{"formula": "Ga-Zn-O in the amorphous phase (Ga:Zn at. ratio 1:1)", "case": "O atom (bonded to 2 Ga and 2 Zn; to 2 Ga and 1 Zn without the defect; 3.46 Å from the defect) at an O vacancy holding one H (charge -1; as H on metal; the missing O was bonded to 2 Ga and 1 Zn; nearest metals Zn at 1.7 Å, Ga at 1.7 Å, Ga at 2.1 Å, Zn at 3.4 Å and Ga at 3.5 Å)", "xc": "r2SCAN", "remark": "not checked against measurements; a learned potential made the glass; metals trap two of the electrons; without the cell's charged background, about 0.2 eV higher per unit of positive charge; with the core hole its sign may differ", "initial-state O 1s core-level binding energy shift relative to the O average in the defect-free film [eV]": 0.27, "initial-state O 1s core-level binding energy shift relative to the same atom in the defect-free structure [eV]": -0.02}
{"formula": "reconstruction of the F-bearing fluorinated (10-10) face of hexagonal wurtzite ZnO, with 3.0 O removed per nm² and 2 F put in place of each", "case": "reaction O(surface) + 2 HF(g) → 2 F(surface) + H2O(g), surface unit cell of 1.34 nm²", "xc": "HSE06//r²SCAN+rVV10", "remark": "not checked against measurements; a rebuilt layer, which a real surface needn't reach", "mean energy of reaction for building up this coverage from zero [eV]": -0.74, "interval-averaged reaction energy (coverage from 2.2/nm² to the current coverage) [eV]": -1.37}
{"formula": "Pb-substituted Si3Ge (P-4m2, 6.25% of Ge atoms replaced, dopant density 7.5×10²⁰ cm⁻³)", "case": "ordered alloy, neutral dopants in a periodic supercell, undoped r2SCAN lattice parameters, without SOC", "xc": "r2SCAN", "remark": "not checked against measurements", "electron–dopant scattering potential (rms matrix element × cell volume) for states 0.57 Å⁻¹ apart and 0.21 eV from the band edge [eV Å³]": 18}
{"formula": "Cu", "sg": "No. 225", "case": "ordered alloy with magnesium at a site fraction x = 1/16 on the copper sublattice, neutral Im-3m Cu15Mg cell, [110] uniaxial tensile loading, all other stresses relaxed to zero", "xc": "RPBE", "true stress σ at a tensile strain of 1% [GPa]": 1.02, "true stress σ at a tensile strain of 2.5% [GPa]": 2.32, "true stress σ at a tensile strain of 5% [GPa]": 3.55, "true stress σ at a tensile strain of 6.2% [GPa]": 3.77, "true stress σ at a tensile strain of 7.5% [GPa]": 3.82, "true stress σ at a tensile strain of 8.1% [GPa]": 3.77}